Calculated properties

## trigonal BaSr₂Ti₃O₉ [#164]
PBEsol results
V/N: 12.1 Å³/atom